Calculations on a (101) slab of tetragonal BiPd<sub>5</sub>Mg<sub>4</sub> in P4/mmm (9.5 Å thick layer) with DFT-LDA yield a density of states within about 0.2 eV of the Fermi level of 0.447 states/eV per atom.

With GGA-PBEsol, we obtain for a (11-20) slab of trigonal Ga<sub>2</sub>Pt<sub>2</sub>CaBa in P-3m1 (6.6 Å thick layer) (remark: doubtful) a density of states within about 0.2 eV of the Fermi level of 0.594 states/eV per atom.

With r²SCAN, we obtain for the (001) surface of TiCo in Cmcm (7.9 Å film) a density of states within about 0.2 eV of the Fermi level of 0.814 states/eV per atom.

With HSE, we obtain for a (110) slab of tetragonal NiNb in P4/mmm (7.6 Å thick layer) a density of states within about 0.2 eV of the Fermi level of 0.953 states/eV per atom.

With r²SCAN, we obtain for a (001) slab of monoclinic Sc<sub>3</sub>Te<sub>4</sub> in C2/m (6.3 Å thick layer) a density of states within about 0.2 eV of the Fermi level of 0.542 states/eV per atom.

With r²SCAN, we obtain for tetragonal Sn<sub>2</sub>AuPdLa in P4/nmm a density of states within about 0.2 eV of the Fermi level of 0.387 states/eV per atom.

With GGA-PBEsol, we obtain for a (100) slab of tetragonal ZrPdAs<sub>2</sub> in P4/nmm (5.8 Å thick layer) (remark: doubtful) a density of states within about 0.2 eV of the Fermi level of 0.679 states/eV per atom.

With GGA-PBEsol, we obtain for a (101) slab of tetragonal AuPtTi in P4/nmm (9.3 Å thick layer) a density of states within about 0.2 eV of the Fermi level of 0.730 states/eV per atom.

With r²SCAN, we obtain for the (001) surface of Ir2Ni in I4/mmm (5.4 Å film) a density of states within about 0.2 eV of the Fermi level of 1.406 states/eV per atom.

With HSE, we obtain for MoRu2 in P63/mmc a density of states within about 0.2 eV of the Fermi level of 0.746 states/eV per atom.

Calculations on the (100) surface of Np2Rh2In in P4/mbm (3.7 Å film) with GGA-PBEsol yield a density of states within about 0.2 eV of the Fermi level of 3.181 states/eV per atom, a spin polarisation near the Fermi level of 79.49 % and a largest spin moment on one atom of 3.391 μB.

With GGA-PBEsol, we obtain for a (11-20) slab of hexagonal SnGaTi<sub>4</sub> in P-6m2 (6.9 Å thick layer) a density of states within about 0.2 eV of the Fermi level of 1.234 states/eV per atom.